Calculated properties

[HSE06-D3(BJ)//r2SCAN+rVV10 with a ωB97M-V cluster correction] slab of Si(110) whose top-layer atoms are each capped with one H, etch step (*Si)(*SiH)Si(OH)2 + H2O(g) + NH3(g) → (*Si)Si(OH)3 + *SiH2 + NH3(g) (H2O breaking the Si-Si chain bond, with NH3 as the proton's relay; once the site has reacted with 1 H2O), supercell cross-section 1.25 nm² (remark: r2SCAN+rVV10 missed its lab check on barriers; a higher saddle may lie on the way; other bonds change too; the saddle covers only a later part of the step): barrier height referenced to an intermediate = 1.65 eV, transition-state energy relative to the separated reactants = 0.55 eV
[r2SCAN+rVV10] a free-standing (001) film of 6 cation layers cut from polar orthorhombic (Pca21) ZrO2, polar axis c, 1×2 cell, with 2 × (OH⁻ added on the positive face and H⁺ added on the negative face), doped with 2 Lu for Zr and 1 O vacancy per 53 Å² cell, dopants in the outermost cation layer at the polarization's positive face (remark: not checked against measurements): mean effective co-ordination number of lutetium = 5.7, mean lutetium bond length ⟨d⟩ = 2.203 Å, average Bader effective charge of Lu = 2.13 e, smallest lutetium–lutetium spacing = 3.64 Å, separation of the closest Lu–V_O pair = 2.36 Å, mean Δ(bond vector) far from dopants = 0.02 Å
[DFT-r2SCAN] amorphous InGaO_x (In/Ga = 1/1), Ga atom (with a share of the trapped electrons; neighbours O at 1.91, 1.92, 2.04 and 2.08 Å; nearest metal Ga at 3.00 Å; 1.52 Å from the defect) at an O vacancy (charge 0; the missing O was bonded to 3 In and 1 Ga; nearest metals Ga at 1.5 Å, In at 2.0 Å, In at 2.4 Å, In at 2.5 Å and Ga at 3.5 Å) (remark: a learned potential made the glass): ns(defect) − ns(no defect) within the same atom's sphere = 0.08
[DFT-PBEsol] a single Nb adatom on Pd(111): shortest distance to an Pd atom at the transition state of the lowest-barrier hop = 2.27 Å, vertical distance above the clean surface's outermost atom at the saddle of the minimum-barrier hop = 1.52 Å, net Bader charge at the saddle point of the lowest-energy hopping path = 1.16 e, unsigned Hirshfeld spin moment of the adatom in the transition state for the easiest hop = 0.00 μ_B
[PBEsol on r2SCAN geometries] Au-for-Zr substitution in amorphous Cu50Zr50, average over sites (remark: not checked against measurements; a learned potential made the glass; only 1 site gave a value): substitution energy relative to bulk Au and bulk Zr = -0.50 eV
[rev-vdW-DF2//r2SCAN+rVV10] NiCl2(10-14) with one added NiCl2 unit, reaction Ni(OCH3)* + Cl* → NiCl(OCH3)(g) at the added Ni atom (originally bonded to 4 Cl), 1.44 nm^2 surface supercell (remark: not checked against measurements; its electronic state is in doubt): desorption energy of the volatile etch product = 1.26 eV
[DFT-r2SCAN] cubic BN, Si(B)-Si(B) complex, ground-state structure at each charge state q (remark: not checked against measurements): ΔV_rel (q = +1, EF = EV) = 14.0 Å3, ΔV_rel (q = +1, EF = EC) = 14.5 Å3, minimum dE_f/dε over defect orientations for biaxial tensile strain in the (001) plane, q = +1, EF at the VBM = -557 meV/%, maximum dE_f/dε over defect orientations for biaxial tensile strain in the (001) plane, q = +1, EF at the VBM = -502 meV/%, dE_f/dε for uniaxial stress ∥ [110] (ε > 0 in tension, q = +1, EF = E_VBM, min. over orientations) = -305 meV/%, maximum strain derivative of the defect formation energy over orientations, uniaxial tension along [110], charge state +1, Fermi level at the VBM = -200 meV/%
[PBE0-D3(BJ) on r2SCAN+rVV10 geometries] BPSG with an atomic ratio B:P:Si = 3:2:14 (modeled as Si28B6P4O75), reaction P=O + H2 → P(H)-OH of one molecule with one P=O bond, for a typical P=O bond of 1.45 Å, d(P–O) = 1.45, 1.56, 1.56, 1.58 Å at the attacked P, doubly bonded O coordinated to 1 P (remark: the glass is a bond-switching model): calculated E_LUMO − E_HOMO at Γ for the starting cell without the molecule = 7.73 eV, calculated cell bandgap at the Γ point with the molecule adjacent, prior to reaction = 7.82 eV, calculated Γ-point band gap of the cell at the transition state = 6.00 eV, calculated product-state energy gap of the cell at the Gamma point = 7.81 eV
[a mean-field microkinetic model on r2SCAN+rVV10//rev-vdW-DF2 (worse than guessing on published processes)] thermal ALD Ir on Ir(111), pulse sequence Ir(CH2CHCH2)(CO)3 → O3 → H2, doses: 10 Pa for 2 s then 100 Pa for 10 s then 100 Pa for 10 s, with 5 s purges (remark: this model missed its lab check; the model has no sink for the precursor's carbon, so any that stays limits growth; no sign that the precursor is stable; the window has gaps; near this end, growth that counts as self-limited may still rise with the dose): upper edge of the ALD window within the scanned range of 50 to 400 °C = 300 °C
[HSE06 on r2SCAN geometries] amorphous In-Ga-Zn oxide (In:Ga:Zn = 3:2:1), O atom (bonded to 1 In and 2 Ga; 2.92 Å from the defect) at interstitial H (charge -1; as H on metal; nearest metals Ga at 1.7 Å, In at 2.1 Å, In at 2.1 Å, In at 2.9 Å and Ga at 3.2 Å) (remark: such values missed their lab check; a learned potential made the glass; usually not the lowest form at this charge): C_Q(¹⁷O) = 4.34 MHz
[harmonic transition-state theory on optB88-vdW//rev-vdW-DF2] dissociation of adsorbed Si3H8 into SiH3SiH2SiH2* and H* on Si-terminated TaSi2(10-12) bearing 3.9 N(CH3)2 per nm², cell cross-section 1.53 nm^2 (remark: the same calculation in rev-vdW-DF2 missed its lab check on clean surfaces' barriers; an adsorbed state may be short-lived; it may split as it lands; the surface itself rearranges; the layer rearranges into a higher form than its reference, and a lower one may exist): log10 of the rate constant of the forward reaction in s⁻¹ at 200 °C = 1.7, log10 of the rate constant of the forward reaction in s⁻¹ at 300 °C = 3.1, log10 of the rate constant of the forward reaction in s⁻¹ at 400 °C = 4.0
[RPBE//rev-vdW-DF2] RhCl(CO)2* → Rh(CO)2* + Cl* on Rh(111) precovered with 5.0 C2H5/nm², cell cross-section 1.01 nm^2 (remark: the layer rearranges into a higher form than its reference, and a lower one may exist): activation barrier relative to the adsorbed reactant = 0.12 eV
[harmonic transition-state theory on optB88-vdW//rev-vdW-DF2] the reaction NH3* + O* → NH2* + OH* on Hf/N-terminated HfN(100) (remark: the same calculation in rev-vdW-DF2 missed its lab check on barriers): log10 of the reverse rate coefficient in s⁻¹ per surface site at 300 °C, for unit coverages of the reacting species = 7.7
[PBEsol on rescaled r2SCAN geometries] SrTiO3 [Pm-3m, No. 221], (111) cleavage, cubic perovskite, asymmetric cleavage splitting one layer's atoms between the two halves, one face O-terminated, the other Sr+O-terminated (remark: not checked against measurements; in r2SCAN the structure is unstable, or nearly so, even before it's strained; may depend on the slab's thickness): ideal work of separation to form two surfaces relaxed with (1×1) periodicity = 3.14 J/m2
[DFT-HSE06] Ga DB (N_3 back-bonds) with added O near the Al2SiO5/GaN(0001) interface, interface 1 (Al2SiO5 on Ga-polar GaN(0001)), 0.8 Å into the GaN (remark: one site in one model; a lower structure may be missing; the passivant also bonds to other atoms; includes a wider rearrangement of the stack; this method missed its lab check): (+1/0) charge transition level above the VBM of GaN = 0.14 eV, (0/-1) charge transition level above the VBM of GaN = 0.66 eV
[r2SCAN+rVV10 on rev-vdW-DF2 geometries] bare Pt(111) substrate, ordered monolayer of C6H6O (R-OH → RO* + ½ H2, R = phenyl) (remark: not checked against measurements; a small difference, which magnifies errors): differential reaction energy per molecule from 3.75 to 4.28 molecules/nm² (negative = favorable) = 1.6 eV, differential reaction energy per molecule from 4.28 to 5.00 molecules/nm² (negative = favorable) = 0.3 eV
[r2SCAN on r2SCAN+rVV10 geometries] aminated monoclinic HfO2(001), with 3.8 bridging NH2 and 3.8 bridging OH per nm², surface Hf atom (bonded to 6 O, and to F of the adsorbate; 1.6 Å below the adsorbate-free surface's top heavy atom) beside reacted WF6 (split into F5H2NW (with NH2 from the slab, on Hf and O) and F (on Hf)), coverage 0.95 per nm² (remark: the surface is metastable, as it has a lower form; other products may be lower): Bader charge on Hf in the ground state = 2.69 e, Q_Bader of Hf (final state, incl. core-hole charge) = 2.85 e
[a collision-limit estimate on r2SCAN-D4//PBE0-D3(BJ)] gas-phase reaction Mg(SiH3)2 → Mg(SiH3) + SiH3 (remark: not checked against measurements): upper bound on log10(k∞/s⁻¹) at 300 °C = -2.9, upper bound on log10(k∞/s⁻¹) at 400 °C = 0.1
[DFT-r2SCAN] an O vacancy with added F near the interface of monoclinic HfO2(001) on amorphous SiO2, 0.6 Å into the amorphous SiO2 from interface 1 (remark: one site in one model; includes a wider rearrangement of the stack; its depth differs with its charge; the same calculation in HSE06 missed its lab check): defect level (+1/-1) measured from the valence band edge of monoclinic HfO2 = 4.25 eV
[optB88-vdW//rev-vdW-DF2] MoSi2(s) formation via Mo(PF3)6(g) + 2 SiH2I2(g) → MoSi2(s) + 6 PF3(g) + 4 HI(g) (remark: this method missed its lab check, putting depositions too far uphill): Gibbs free energy of reaction at 200 °C and 1 bar partial pressure of each gas = -1.13 eV, Gibbs free energy of reaction at 300 °C and 1 bar partial pressure of each gas = -2.18 eV, Gibbs free energy of reaction at 400 °C and 1 bar partial pressure of each gas = -3.21 eV
[HSE06 ΔSCF on r2SCAN+rVV10 geometries] a-SiO2 (4.1 OH/nm²), C atom (in C6H16NSi; bonded to 2 H, N and C; one of 2 alike) of the adsorbed product of the step O-H* + SiMe3(NEt2) → O-SiMe2(NEt2)* + CH4, adsorbed at a surface density of 0.69 × 10¹⁴ per cm² (remark: not checked against measurements; one small patch, and a learned potential made the glass; the surface is metastable, as it has a lower form; the product may have lower forms): core-level C 1s binding-energy shift (relative to C bonded to 2 H, N and C in gaseous SiMe3(NEt2)) = -0.04 eV
[DFT-r2SCAN] an interstitial O2 molecule in amorphous In-Zn oxide (In:Zn = 2:1), at a site beside a void where it rests at charge 0 as a triplet O2 molecule, with O bonded to Zn at 2.45 Å, and O bonded to In at 2.59 Å, Fermi level at the conduction band minimum, against O2 gas (remark: a learned potential made the glass; not checked against measurements, and a related check on crystals missed; without dispersion; one site in one model; includes a lasting rearrangement of the glass): ΔEf (charge -1) = 0.95 eV
[HSE06 on r2SCAN geometries] amorphous In-Ga-Zn oxide (In:Ga:Zn = 1:3:6), O atom (bonded to 1 Ga and 2 Zn; 3.51 Å from the defect) at interstitial H (charge -1; as a hydroxyl; nearest metals Zn at 2.6 Å, Zn at 2.6 Å, Zn at 2.6 Å, Ga at 2.7 Å and Zn at 2.7 Å) (remark: such values missed their lab check; a learned potential made the glass; metals trap two of the electrons, and in HSE06 such forms are almost never as stable as charge +1; includes a lasting rearrangement of the glass): C_Q(¹⁷O) = -5.10 MHz
[DD-r2SCAN] diamond (C), B(C)-H(i) complex, total spin moment of 0 μB in the 0 charge state and 1 μB in the -1 charge state (remark: the pair isn't bound at some charges; one vibration describes it poorly; such values missed their lab check): mean number of phonons emitted (Huang–Rhys factor) on relaxing in charge state 0 from the charge -1 geometry = 9.1, effective vibrational quantum ħΩ at charge 0 along the generalized coordinate Q between charge states 0 and -1 = 171 meV, effective vibrational quantum ħΩ at charge -1 along the generalized coordinate Q between charge states 0 and -1 = 142 meV